Calculated properties

compound & symmetry & case & method & calculated VBM–CBM gap [eV] \\
\hline
ScCr4C4 & I4/m & at 6 GPa & mTASK & 0.0 \\
NaCaIrH$_6$ & P4/nmm, tetragonal & - & LDA & 3.3 \\